{"compound": "Si(111) with a monolayer of H (one on each outermost Si atom)", "system": "etch step (*Si)SiH2(OH) + HCl(g) → *SiH + SiH2Cl(OH)(g) (HCl breaking the last Si-Si back bond), 1.15 nm² surface cell", "method": "r²SCAN+rVV10", "Si-Cl distance at the transition state (a bond that the reaction forms) [Å]": 2.66, "Si-H distance at the transition state (a bond that the reaction forms) [Å]": 1.76, "scissile Cl–H bond length in the transition structure [Å]": 1.78, "TS bond distance of the Si–Si bond cleaved in the reaction [Å]": 2.68, "TS imaginary frequency (lower bound) [1/cm]": 638}
{"compound": "gaseous SiMe2(OMe)", "system": "name: methoxodimethylsilicon", "method": "ωB97M-V//ωB97X-D3(BJ)", "RMS radius of the orbital vacated by vertical ionization [Å]": 1.7}
{"compound": "Sn-doped polar orthorhombic (Pca2_1) ZrO₂ with Sn on 3.12% of the cation sites and uncompensated vacancies on 3.12% of the O sites", "system": "fully relaxed, single Zr₃₁SnO₆₂ SQS", "method": "PBEsol", "remark": "not checked against measurements", "unit-cell dimension a [Å]": 5.266, "lattice constant b [Å]": 5.045, "lattice constant c [Å]": 5.078}
{"compound": "oxygen vacancy near the a-SiO₂/a-InGaZnO₄ interface (model 2)", "system": "2.1 Å into the amorphous InGaZnO4 from interface 2, total charge +1, reaction: H in the O vacancy → the vacancy + H on a nearby anion", "method": "r²SCAN + harmonic transition-state theory", "remark": "one path at one site in one model; an end point may not be fully relaxed; may include a change elsewhere in the stack; the end differs between HSE06 and r2SCAN; only H's modes are counted; no tunnelling; not checked against measurements", "deuterium kinetic isotope effect (kH/kD) for the backward reaction at 125 °C": 5.5, "deuterium kinetic isotope effect (kH/kD) for the backward reaction at 400 °C": 2.8}
{"compound": "(2×1)-reconstructed Si₀.₅Ge₀.₅(100) with each dimer atom capped by a single H", "system": "surface Si atom (bonded to 2 Si and Ge, and to O of the adsorbate; 1.4 Å below the adsorbate-free surface's top heavy atom) beside reacted O2 (inserted into a surface Si-Si bond), adsorbed at a surface density of 0.82 × 10¹⁴ per cm²", "method": "HSE06 ΔSCF on r²SCAN+rVV10 geometries", "remark": "one random arrangement of the alloy; other products may be lower", "silicon 2p3/2 ionisation energy referred to the adsorbate-free surface's vacuum level after calibration against a single measured line [eV]": 104.78, "ΔBE(Si 2p3/2) vs. the substrate peak [eV]": 0.78}
{"compound": "RuCp2 adsorbed on bare Ni(111)", "system": "adsorbed as the whole molecule, 1.20 per square nanometre", "method": "r²SCAN+rVV10", "remark": "this method missed its lab check; at best metastable, as a reacted form is lower in r2SCAN+rVV10", "adsorption energy (negative if bound) [eV]": -0.90}
{"compound": "gas-phase dissociative electron attachment e⁻ + AlBr3(py) → AlBr2(py)⁻ (as loosely held pieces) + Br", "system": "py: pyridine", "method": "ωB97M-V//ωB97X-D3(BJ)", "remark": "not checked against measurements; a ground state's spin is unsure", "Eth (thermochemical, 0 K) [eV]": 2.92}
{"compound": "Al₂O₃ on InAs(001) (In-term.)", "system": "O atom (bonded to 1 Al at 1.76 Å and 2 In at 2.10 to 2.23 Å; 0.1 Å into the amorphous Al2O3 from the interface) in a stack", "method": "HSE06", "remark": "one small model of the interface", "IAO atomic charge of oxygen in the electronic ground state [e]": -0.86}
{"compound": "In-Ga-Zn oxide (amorphous, 3:1:2 metal atomic ratio)", "system": "O atom (neighbours Ga at 1.86 Å (which has 4 O), Ga at 1.88 Å (4 O), Ga at 1.89 Å (3 O); 3.09 Å from the defect) at an O vacancy holding one H (charge 0; as H on metal; the missing O was bonded to 3 In and 1 Ga; nearest metals Zn at 1.7 Å, Ga at 1.8 Å, In at 2.5 Å, Zn at 2.9 Å and Zn at 3.5 Å)", "method": "r²SCAN", "remark": "not checked against measurements; a learned potential made the glass; this form is never the stable one in HSE06", "¹⁷O Fermi contact term [MHz]": -62.5, "¹⁷O HFC tensor principal value of least magnitude [MHz]": -53.2, "principal value of A(¹⁷O) with the second-largest magnitude [MHz]": -53.6, "¹⁷O HFC tensor principal value of greatest magnitude [MHz]": -80.6}
{"compound": "TaB", "space_group": "Cmcm", "system": "r2SCAN structure, axes c < a < b", "method": "r²SCAN+SOC", "(ρ₀λ)_a, constant mean free path [×10⁻¹⁶ Ω m²]": 22.1, "ρ₀λ product along b (constant mean free path approximation) [×10⁻¹⁶ Ω m²]": 15.2, "(ρ₀λ)_c, constant mean free path [×10⁻¹⁶ Ω m²]": 14.8, "ρ·λ (constant-MFP model, with ρ taken as 3/Tr σ) [×10⁻¹⁶ Ω m²]": 16.8}
{"compound": "Cr–Te pair (neutral atoms, isolated)", "system": "lowest-energy electronic state found", "method": "scalar-relativistic r²SCAN", "ε_HOMO(R = 0.7 Å) [eV]": -4.37, "ε_HOMO(R = 0.8 Å) [eV]": -4.60, "ε_HOMO(R = 0.9 Å) [eV]": -5.81, "ε_HOMO(R = 1 Å) [eV]": -5.12, "ε_HOMO(R = 1.1 Å) [eV]": -5.27, "ε_HOMO(R = 1.2 Å) [eV]": -4.26}
{"compound": "CoCp(CO)2 adsorbed on fluorinated wurtzite ZnO(10-10), with 11.9 F per nm²", "system": "coverage 0.75 per nm², intact", "method": "ωB97M-V//r²SCAN+rVV10", "remark": "not checked against measurements; the surface is metastable, as it has a lower form; a bond of the surface opens", "adsorption energy (negative if bound) [eV]": -1.28}
{"compound": "β-Si₃N₄ (0001) with surface densities of 6.0 nm⁻² for NH₂ and 6.0 nm⁻² for NH", "system": "C atom (in C8H8O2Ru; bonded to O and Ru; one of 2 alike) of the adsorbed product of the step Ru(chd)(CO)3 → Ru(chd)(CO)2* + CO (chd = 1,3-cyclohexadiene), adsorbed at a surface density of 0.67 × 10¹⁴ per cm²", "method": "HSE06 ΔSCF on r²SCAN+rVV10 geometries", "remark": "not checked against measurements; the product may have lower forms", "core-level C 1s binding-energy shift (relative to C bonded to O and Ru in gaseous Ru(chd)(CO)3) [eV]": -2.50}
{"compound": "O interstitial in amorphous In₂O₃", "system": "at a site where it rests at charge 0 as a peroxide ion, with O bonded to In at 2.18 Å, In at 2.49 Å, In at 2.54 Å, and O bonded to In at 2.11 Å, In at 2.36 Å, In at 2.45 Å", "method": "DD-PBE0", "remark": "a learned potential made the glass; not checked against measurements, and a related check on crystals missed; one site in one model", "(0/2−) defect level below the bottom of the conduction band [eV]": 1.24, "(0/2−) defect level above the top of the valence band [eV]": 1.26}
{"compound": "Al(CH₂CHCH₂)Cl(a) → AlCl(a) + CH₂CHCH₂(a), CoAl(110), Al/Co termination", "method": "harmonic transition-state theory on RPBE//rev-vdW-DF2", "decadic logarithm of the forward rate coefficient in s⁻¹ at 200 °C": 10.9, "decadic logarithm of the forward rate coefficient in s⁻¹ at 300 °C": 11.2, "decadic logarithm of the forward rate coefficient in s⁻¹ at 400 °C": 11.4, "log10 of the reverse rate constant in s⁻¹ at 300 °C, per site at unit coverages": 8.0}
{"compound": "cubic gallium arsenide", "system": "P at an interstitial site (Pᵢ), q = +1, no scattering by free electrons or holes", "method": "r²SCAN + T-matrix and Boltzmann transport", "remark": "this method missed its lab check on dopants that give free carriers; the defect's scattering is probably a little low", "defect density threshold for 10% suppression of κph at T = 300 K [per cm³]": 3.4e+18, "defect density threshold for 50% suppression of κph at T = 300 K [per cm³]": 5.7e+19}